Simulation summary

Compound, Functional, Conduction-band offset (second layer minus the first layer) [eV], Valence-band offset (first layer minus the second layer) [eV], Calculated energy gap of the first layer [eV], Calculated energy gap of the second layer [eV]
In₀.₂₅Ga₀.₇₅As₀.₃₁₂₅Sb₀.₆₈₇₅/Ga₀.₃₁₂₅Al₀.₆₈₇₅Sb heterostructure on InAs(001), HSE06 with spin–orbit coupling, 0.791, 0.171, 0.336, 1.30